First-principles data

formula, case, method, remark, log10 of the gas pressure in bar (25 °C), log10 of the gas pressure in bar (100 °C), log10 of the gas pressure in bar (400 °C)
additional H atom in a-Ti35Si22N43, "average over simulation cells, lowest-energy site half occupied, in equilibrium with H2 treated as an ideal gas", r²SCAN, not checked against measurements; a learned potential made the glass, -5.3, -2.9, 1.5